single Cu interstitial in amorphous SiOₓ, x = 1.5, in charge state -1, EF = (E_VBM + E_CBM)/2, averaged over the most favourable site per cell; DFT (r2SCAN) (remark: not checked against measurements; the glass is a bond-switching model; the glass settled further in some cells); solution energy (against bulk Cu): 2.83 eV; solution energy (against a free Cu atom): -1.07 eV
a-SiO₂ (normal density, bond-switching model), one He atom, lowest-energy site in one cell, centered 3.21 Å from the nearest atom of the pristine glass, shortest contact He–O 3.21 Å; r2SCAN on r2SCAN+rVV10 geometries (remark: not checked against measurements; the glass is a bond-switching model); solution energy (from the free gas, negative if bound): -0.01 eV
Mo3Al (space group Pm-3n), F trapped at a vacancy of Mo, F next to 1 Al and 2 Mo, including the vacancy's formation, F taken from F2 gas, removed Mo referred to the pure element; DFT (r2SCAN) (remark: not checked against measurements); solution energy (without zero-point energy): 1.29 eV; solution energy (with zero-point energy): 1.31 eV
methylated silica glass (SiCOH) with equal numbers of methyl groups and Si atoms (simulation cell Si₂₂C₂₂O₃₃H₆₆), one He atom, lowest-energy site in one cell, centered 2.59 Å from the nearest atom of the pristine glass, shortest contact He–H 2.67 Å; PBE0-D3(BJ) on r2SCAN+rVV10 geometries (remark: not checked against measurements; the glass is a bond-switching model); solution energy (from the free gas, negative if bound): -0.04 eV
additional aluminum atom in the amorphous Pd₈₀Si₂₀ matrix, geometry-optimized from the largest cavities, site average; DFT (r2SCAN) (remark: not checked against measurements; a learned potential made the glass); solution energy (against bulk Al): -1.33 eV
a-SiC:H with 42 at.% H (modeled as Si₄₀C₄₄H₆₀), one H2O molecule, most stable location in one simulation box, center-to-nearest-atom distance in undisturbed glass: 2.12 Å, shortest H···H contact: 1.82 Å; rev-vdW-DF2 on r2SCAN+rVV10 geometries (remark: not checked against measurements; the glass is a bond-switching model); solution energy (from the free gas, negative if bound): -0.16 eV
hydrogen-free a-SiOC containing 9 at.% carbon (Si₄₂C₁₀O₆₄ cell), one Kr atom, lowest-energy site in one cell, centered 3.57 Å from the nearest atom of the pristine glass, shortest contact Kr–O 3.57 Å; r2SCAN on r2SCAN+rVV10 geometries (remark: not checked against measurements; the glass is a bond-switching model); solution energy (from the free gas, negative if bound): -0.09 eV
RuSi (space group Pm-3m, No. 221), Cl at an interstitial site, ground-state configuration, Cl adjacent to 2 Si and 4 Ru, for HCl reacting to give dissolved Cl and free H₂; RPBE on rescaled r2SCAN geometries (remark: not checked against measurements; the small cell strains the interstitial, raising its energy); solution energy (without zero-point energy): 9.49 eV; solution energy (with zero-point energy from r2SCAN): 9.50 eV